[DFT-r2SCAN] zirconium tantalum nickel germanide ZrTaNi2Ge4 [P4mm]: density of states within about 0.2 eV of the Fermi level = 0.745 states/eV per atom
[DFT-r2SCAN] Y-Pt-Pd-Sn compound Y2Pt3PdSn2 [P3m1]: calculated band gap = 0.0 eV